Calculated properties

formula  space group  system  theory  remark  ⁴⁵Sc principal hyperfine coupling constant (smallest in magnitude) [MHz]  intermediate-magnitude principal value of the ⁴⁵Sc hyperfine tensor [MHz]  scandium-45 principal hyperfine parameter of greatest magnitude [MHz]  core-polarization contribution to the ⁴⁵Sc isotropic hyperfine coupling constant [MHz]
wurtzite AlN  P63mc  Sc on Al's site next to Si on Al's site, charge 0, spin 1/2, about C1 symmetry, nucleus: Sc with 4 N at 2.05 to 2.13 Å, part of the defect and with the most spin  HSE06  transition-metal guests' couplings missed their lab check; the orbital term is left out, and may be large  26.4  42.5  142  -47.7
4H-SiC  P6₃mc  Cl-Sc pair (Cl_C–Sc_Si), 4H polytype, charge +1, spin 1/2, on the quasi-cubic site of C and the quasi-cubic site of Si, about Cs symmetry, nucleus: Sc with 4 C at 2.06 to 2.36 Å and 1 Cl at 2.49 Å, part of the defect, 4.11 Å from the atom with the most spin  HSE06  transition-metal guests' couplings missed their lab check  -0.37  -0.38  1.13  -0.28
HfZrO₄  Pc  Sc-Sr pair (Sc_Hf–Sr_Hf), polar orthorhombic phase, Hf and Zr in alternate (001) planes, charge 0, spin 1/2, about C1 symmetry, nucleus: Sc with 7 O at 2.02 to 2.27 Å, part of the defect, 3.75 Å from the atom with the most spin  HSE06  transition-metal guests' couplings missed their lab check; a lower, rearranged state exists  -0.25  -0.31  0.51  0.00
m-HfO₂  -  Lu-Sc pair (Lu_Hf–Sc_Hf), charge -1, spin 1/2, about C1 symmetry, nucleus: Sc with 7 O at 2.06 to 2.25 Å, part of the defect, 2.1 Å from the atom with the most spin  HSE06  transition-metal guests' couplings missed their lab check; this charge is never the stable one  -14.1  -15.2  -15.7  1.94